compound; theory; remark; result
amorphous SiNH (atomic ratio Si:N:H = 40:35:25, ρ = 2.355 g/cm³); DFT (r2SCAN); a learned potential made the glass; static dielectric constant 7.52
amorphous silicon boron oxynitride (Si0.73B0.27O0.399N0.977); DFT (r2SCAN); a learned potential made the glass; static dielectric constant 6.75
amorphous Si77Zr14Y9 oxynitride with 47% N; r2SCAN with HSE06's shift; a learned potential made the glass; "calculated Tauc gap 3.78 eV; refractive index at 633 nm 1.906"
amorphous Sb–Se–S (40 at.% Sb, 55 at.% Se and 5 at.% S); r2SCAN with HSE06's shift; "a learned potential made the glass; this method failed a lab check: Tauc gap, between like materials"; calculated Tauc gap 1.45 eV
amorphous As–Sb–S (29 at.% As, 11 at.% Sb and 60 at.% S); r2SCAN+D3; a learned potential made the glass; calculated gap without tail states 2.08 eV
amorphous HfLuOx (Hf:Lu = 78:22); r2SCAN+rVV10; a learned potential made the glass; "density 9.381 g/cm³; Young's modulus 135 GPa; mean coordination of the cations 6.33; mean bond length 2.134 Å; formation energy -3.74 eV/atom"
amorphous Ge–As–Te–Se (23 at.% Ge, 29 at.% As, 9 at.% Te and 39 at.% Se); r2SCAN+rVV10; a learned potential made the glass; "density 4.572 g/cm³; Young's modulus 20.8 GPa; mean coordination 2.75; mean bond length 2.459 Å; formation energy -0.0603 eV/atom"
amorphous Sn0.51Zn0.24Hf0.14In0.11Ox; r2SCAN+rVV10; a learned potential made the glass; "density 6.870 g/cm³; Young's modulus 123 GPa; mean coordination of the cations 5.54; mean bond length 2.071 Å; formation energy -2.02 eV/atom"
amorphous Fe–Co–Cr–B (39 at.% Fe, 31 at.% Co, 10 at.% Cr and 20 at.% B); DFT (r2SCAN); a learned potential made the glass; "density 7.578 g/cm³; mean coordination 12.2; mean bond length 2.459 Å; formation energy 0.0582 eV/atom"
amorphous P–Se–S (5 at.% P, 68 at.% Se and 27 at.% S); r2SCAN with HSE06's shift; a learned potential made the glass; refractive index at 1550 nm 2.425
amorphous In–Ge–Te–Se (20 at.% In, 27 at.% Ge, 17 at.% Te and 36 at.% Se); r2SCAN with HSE06's shift; a learned potential made the glass; refractive index at 1550 nm 3.840
amorphous Sb–P–Se (40 at.% Sb, 9 at.% P and 51 at.% Se); r2SCAN with HSE06's shift; "a learned potential made the glass; this method failed a lab check: Tauc gap, between like materials"; calculated Tauc gap 1.15 eV
amorphous hafnium scandium silicon aluminum oxynitride (Hf0.52Sc0.24Si0.17Al0.07O0.738N0.738); r2SCAN+rVV10; a learned potential made the glass; "density 7.206 g/cm³; Young's modulus 153 GPa; mean coordination of the cations 5.37; mean bond length 2.074 Å; formation energy -2.55 eV/atom"
amorphous Ge–Sb–Te–S (24 at.% Ge, 8 at.% Sb, 18 at.% Te and 50 at.% S); DFT (r2SCAN); a learned potential made the glass; static dielectric constant 10.2
amorphous Ge–Si–Te–Se (11 at.% Ge, 6 at.% Si, 39 at.% Te and 44 at.% Se); r2SCAN with HSE06's shift; "a learned potential made the glass; this method failed a lab check: Tauc gap, between like materials"; calculated Tauc gap 1.06 eV
amorphous BCNH (atomic ratio B:C:N:H = 18:16:18:48, ρ = 2.322 g/cm³); DFT (r2SCAN); a learned potential made the glass; static dielectric constant 6.90